orthorhombic AgAl6Zn5 [Cmmm] by r2SCAN → ħω_p 9.89 eV, rms electron group velocity at EF 14.0 ×10⁵ m/s, product of electrical resistivity ρ and carrier mean free path λ 7.37 ×10⁻¹⁶ Ω m², minimum plasma frequency 9.48 eV, maximum Drude plasma frequency 10.56 eV, resistivity × MFP along the best axis 6.54 ×10⁻¹⁶ Ω m²